Within EAM (force field), Co2Cu5 [C2/m] is found to have a frequency of the lowest Γ-point optical mode (negative values denote imaginary frequencies) of 107.6 1/cm.